DFT results

LC-ωPBE-D3(BJ)/SMD//B3LYP-D4 predicts that aqueous Si-C bond scission in Si(OSiH3)3-CH3 (low-k OSG cluster model) by 2 HF (microsolvated by 3 additional H2O, c(preassociated etchant) = 1 mol/L, associative path) (remark: this method missed its lab check) has a largest free energy barrier at 25 °C measured from the reactants or any preceding minimum of 181.7 kJ/mol and a log10(k_Eyring/s⁻¹) per bond at 25 °C with 1 mol/L pre-associated etchant of -19.0.

DLPNO-CCSD(T)/CBS//B3LYP-D4 plus ωB97M-V/SMD solvation gives Si-Si bond cleavage in Si(SiH3)F2-SiH3 (a cluster model of silicon) by OH⁻ in aqueous solution (3 additional explicit water molecules, 1 M etchant, associative pathway, not the lowest path found) (remark: this method missed its lab check) a largest free energy barrier at 25 °C measured from the reactants or any preceding minimum of 40.7 kJ/mol.

r2SCAN-D4/SMD//B3LYP-D4 gives the splitting of the silicon–nitrogen bond of Si(OH)2-NH in the Si(OH)2NH(SiH2NH) ring, a molecular model of silicon nitride, on reaction with OH⁻ in water (3 additional explicit H₂O, etchant at 1 mol L⁻¹, associative reaction path) (remark: this method missed its lab check; ωB97M-V's Si-N barriers are far below those from measured etch rates) a largest free energy barrier at 25 °C measured from the reactants or any preceding minimum of 41.2 kJ/mol and a log10 of the reaction rate per bond in 1/s from the Eyring equation at 25 °C with 1 M etchant of 5.6.

PBE0-D3(BJ)/SMD//B3LYP-D4 gives Si–Si bond oxidation in Si(SiH3)2(OH)-SiH3 (Si cluster model) by aqueous ClO⁻ (explicit solvation by 3 extra waters, 1 molar etchant, oxidation in more than one elementary step) (remark: this method missed its lab check) a largest free energy barrier at 25 °C measured from the reactants or any preceding minimum of 40.5 kJ/mol and a log10 of the reaction rate per bond in 1/s from the Eyring equation at 25 °C with 1 M etchant of 5.7.

r2SCAN-D4/SMD//B3LYP-D4 gives aqueous hydrolysis of the silicon–nitrogen bond by H2O in silicon nitride modeled as the Si(NHSiH3)(OH)2-NHSiH3 cluster (associative pathway in pure water, 3 extra explicit H2O) (remark: this method missed its lab check; ωB97M-V's Si-N barriers are far below those from measured etch rates) a largest free energy barrier at 25 °C measured from the reactants or any preceding minimum of 77.2 kJ/mol and a log10 of the pseudo-first-order Eyring rate constant per bond in s⁻¹ at 25 °C in pure water of -0.7.

LC-ωPBE-D3(BJ)/SMD//B3LYP-D4 predicts that the aqueous cleavage of the Si-As bond of Si(OH)3-AsH2 (a cluster model of arsenic-doped silicon) by F⁻ (3 additional explicit H₂O, etchant at 1 mol L⁻¹, associative reaction path) (remark: this method missed its lab check) has a largest free energy barrier at 25 °C measured from the reactants or any preceding minimum of 48.2 kJ/mol and a log10 of the reaction rate per bond in 1/s from the Eyring equation at 25 °C with 1 M etchant of 4.3.

r2SCAN-D4/SMD//B3LYP-D4 predicts that the attack of HF2⁻ on Si(OH)3-C(SiH3)3 (a cluster representing SiC or SiCO) with Si–C cleavage in water (3 additional explicit H₂O, etchant at 1 mol L⁻¹, associative reaction path) (remark: this method missed its lab check) has a largest free energy barrier at 25 °C measured from the reactants or any preceding minimum of 73.6 kJ/mol and a log10 of the reaction rate per bond in 1/s from the Eyring equation at 25 °C with 1 M etchant of -0.1.

ωB97M-V/C-PCM//B3LYP-D4 gives the wet-etch step in which H3PO4 in water breaks the Ga-O bond of the Ga2O3 cluster model GaF2(H2O)-OGa(OH)2(H2O) (3 extra explicit H2O, [etchant] = 1 M, incoming ligand coordinates to the metal first) (remark: this method missed its lab check; the metal has fewer neighbors than in many solids, so may react far more easily than its film; the metal may hold too few waters; ωB97M-V's barriers on metals are below measured ones; forms with a further bridge, which can be much lower, were left out) a largest free energy barrier at 25 °C measured from the reactants or any preceding minimum of 53.7 kJ/mol and a log10 of the reaction rate per bond in 1/s from the Eyring equation at 25 °C with 1 M etchant of 3.4.